formula; space group; system; method; density of states within about 0.4 eV of the Fermi level [states/eV per atom]
MgYAg; P31m, No. 157; neutral Y vacancy defect, 27-atom cell; r2SCAN+D3(BJ)-ATM; 0.784